First-principles data

aluminum tin oxide (Al2SnO5) in No. 15, temperature: 300, grain: 20
functional: r²SCAN
r2SCAN-BTE phonon thermal conductivity at 300 K, maximised over all directions: 14.30 W/m·K
direction-averaged phonon thermal conductivity of the isotopically pure crystal at 300 K from the Boltzmann transport equation with r2SCAN: 13.10 W/m·K
four-phonon contribution to the total scattering rate of heat-carrying phonons at 300 K (BTE, r2SCAN): 3.1 %
phonon MFP at 50% of cumulative κ_L at 300 K from the Boltzmann transport equation with r2SCAN: 50.5 nm
lattice contribution to the thermal conductivity along a at 300 K (Boltzmann transport, r2SCAN functional): 12.06 W/m·K
b-axis κ_l at T = 300 K obtained by solving the BTE with the r²SCAN functional: 12.31 W/m·K

R-Nb2O5, temperature: 300
functional: r²SCAN
r2SCAN-BTE phonon thermal conductivity at 300 K, maximised over all directions: 10.75 W/m·K
direction-averaged phonon thermal conductivity of the isotopically pure crystal at 300 K from the Boltzmann transport equation with r2SCAN: 9.42 W/m·K
four-phonon contribution to the total scattering rate of heat-carrying phonons at 300 K (BTE, r2SCAN): 9.0 %
phonon MFP at 50% of cumulative κ_L at 300 K from the Boltzmann transport equation with r2SCAN: 22.6 nm
lattice contribution to the thermal conductivity along a at 300 K (Boltzmann transport, r2SCAN functional): 7.08 W/m·K
b-axis κ_l at T = 300 K obtained by solving the BTE with the r²SCAN functional: 10.75 W/m·K
experimental value: Nb2O5 (amorphous): thermal conductivity = 1 W/(m K) (film, 298 K, before heating, picosecond thermoreflectance)

Sb2Te3 in No. 186, temperature: 300
functional: r2SCAN+rVV10
r2SCAN-BTE phonon thermal conductivity at 300 K, maximised over all directions: 1.92 W/m·K
direction-averaged phonon thermal conductivity of the isotopically pure crystal at 300 K from the Boltzmann transport equation with r2SCAN: 1.45 W/m·K
four-phonon contribution to the total scattering rate of heat-carrying phonons at 300 K (BTE, r2SCAN): 9.0 %
phonon MFP at 50% of cumulative κ_L at 300 K from the Boltzmann transport equation with r2SCAN: 16.9 nm
lattice contribution to the thermal conductivity along a at 300 K (Boltzmann transport, r2SCAN functional): 1.92 W/m·K
b-axis κ_l at T = 300 K obtained by solving the BTE with the r²SCAN functional: 1.92 W/m·K
experimental value: Sb2Te3 (R-3m): thermal conductivity = 4 W/(m K) (in the basal plane, bulk, approximate)

Pt2SeS in P-4m2
functional: r²SCAN
r2SCAN-BTE phonon thermal conductivity at 300 K, maximised over all directions: 51.63 W/m·K
increase in κ_L from natural abundance to isotopically pure at 300 K in r2SCAN: 2.0 %

cadmium arsenide (CdAs2) in No. 98, temperature: 300
functional: r²SCAN
r2SCAN-BTE phonon thermal conductivity at 300 K, maximised over all directions: 4.97 W/m·K
direction-averaged phonon thermal conductivity of the isotopically pure crystal at 300 K from the Boltzmann transport equation with r2SCAN: 3.43 W/m·K
four-phonon contribution to the total scattering rate of heat-carrying phonons at 300 K (BTE, r2SCAN): 9.5 %
phonon MFP at 50% of cumulative κ_L at 300 K from the Boltzmann transport equation with r2SCAN: 59.7 nm
lattice contribution to the thermal conductivity along a at 300 K (Boltzmann transport, r2SCAN functional): 2.63 W/m·K
b-axis κ_l at T = 300 K obtained by solving the BTE with the r²SCAN functional: 2.63 W/m·K

ZrBr2 in R-3m, temperature: 300
functional: r2SCAN+rVV10
r2SCAN-BTE phonon thermal conductivity at 300 K, maximised over all directions: 21.61 W/m·K
direction-averaged phonon thermal conductivity of the isotopically pure crystal at 300 K from the Boltzmann transport equation with r2SCAN: 15.19 W/m·K
four-phonon contribution to the total scattering rate of heat-carrying phonons at 300 K (BTE, r2SCAN): 5.6 %
phonon MFP at 50% of cumulative κ_L at 300 K from the Boltzmann transport equation with r2SCAN: 70.0 nm
lattice contribution to the thermal conductivity along a at 300 K (Boltzmann transport, r2SCAN functional): 21.61 W/m·K
b-axis κ_l at T = 300 K obtained by solving the BTE with the r²SCAN functional: 21.61 W/m·K

ordered Hg0.25Cd0.75Sb0.75As0.5P0.75 in No. 1
functional: r²SCAN
r2SCAN-BTE phonon thermal conductivity at 300 K, maximised over all directions: 1.34 W/m·K
direction-averaged phonon thermal conductivity of the isotopically pure crystal at 300 K from the Boltzmann transport equation with r2SCAN: 1.04 W/m·K
four-phonon contribution to the total scattering rate of heat-carrying phonons at 300 K (BTE, r2SCAN): 15.9 %
phonon MFP at 50% of cumulative κ_L at 300 K from the Boltzmann transport equation with r2SCAN: 28.7 nm
lattice contribution to the thermal conductivity along a at 300 K (Boltzmann transport, r2SCAN functional): 1.00 W/m·K
b-axis κ_l at T = 300 K obtained by solving the BTE with the r²SCAN functional: 0.79 W/m·K

aluminum bismuth antimonide (Al2BiSb) in No. 122
functional: r2SCAN+rVV10
r2SCAN-BTE phonon thermal conductivity at 300 K, maximised over all directions: 19.00 W/m·K
increase in lattice thermal conductivity on isotopic purification at 300 K (dispersion-corrected r2SCAN): 0.6 %

CdIn6As4Se4 in No. 216, temperature: 300
functional: r2SCAN+rVV10
r2SCAN-BTE phonon thermal conductivity at 300 K, maximised over all directions: 5.31 W/m·K
direction-averaged phonon thermal conductivity of the isotopically pure crystal at 300 K from the Boltzmann transport equation with r2SCAN: 5.36 W/m·K
four-phonon contribution to the total scattering rate of heat-carrying phonons at 300 K (BTE, r2SCAN): 21.1 %
phonon MFP at 50% of cumulative κ_L at 300 K from the Boltzmann transport equation with r2SCAN: 116.3 nm
lattice contribution to the thermal conductivity along a at 300 K (Boltzmann transport, r2SCAN functional): 5.31 W/m·K
b-axis κ_l at T = 300 K obtained by solving the BTE with the r²SCAN functional: 5.31 W/m·K

TiGe2O6 in No. 136, temperature: 300
functional: r²SCAN
r2SCAN-BTE phonon thermal conductivity at 300 K, maximised over all directions: 20.24 W/m·K
direction-averaged phonon thermal conductivity of the isotopically pure crystal at 300 K from the Boltzmann transport equation with r2SCAN: 17.83 W/m·K
four-phonon contribution to the total scattering rate of heat-carrying phonons at 300 K (BTE, r2SCAN): 3.8 %
phonon MFP at 50% of cumulative κ_L at 300 K from the Boltzmann transport equation with r2SCAN: 48.8 nm
lattice contribution to the thermal conductivity along a at 300 K (Boltzmann transport, r2SCAN functional): 15.95 W/m·K
b-axis κ_l at T = 300 K obtained by solving the BTE with the r²SCAN functional: 15.95 W/m·K

magnesium iridium selenide (MgIr2Se4) in No. 227, temperature: 300
functional: r²SCAN
r2SCAN-BTE phonon thermal conductivity at 300 K, maximised over all directions: 18.19 W/m·K
direction-averaged phonon thermal conductivity of the isotopically pure crystal at 300 K from the Boltzmann transport equation with r2SCAN: 18.73 W/m·K
four-phonon contribution to the total scattering rate of heat-carrying phonons at 300 K (BTE, r2SCAN): 3.4 %
phonon MFP at 50% of cumulative κ_L at 300 K from the Boltzmann transport equation with r2SCAN: 177.9 nm
lattice contribution to the thermal conductivity along a at 300 K (Boltzmann transport, r2SCAN functional): 18.19 W/m·K
b-axis κ_l at T = 300 K obtained by solving the BTE with the r²SCAN functional: 18.19 W/m·K

LiGaGe2N4 in No. 121, temperature: 300
functional: r2SCAN+rVV10
r2SCAN-BTE phonon thermal conductivity at 300 K, maximised over all directions: 81.25 W/m·K
direction-averaged phonon thermal conductivity of the isotopically pure crystal at 300 K from the Boltzmann transport equation with r2SCAN: 91.66 W/m·K
four-phonon contribution to the total scattering rate of heat-carrying phonons at 300 K (BTE, r2SCAN): 1.6 %
phonon MFP at 50% of cumulative κ_L at 300 K from the Boltzmann transport equation with r2SCAN: 254.2 nm
lattice contribution to the thermal conductivity along a at 300 K (Boltzmann transport, r2SCAN functional): 81.25 W/m·K
b-axis κ_l at T = 300 K obtained by solving the BTE with the r²SCAN functional: 81.25 W/m·K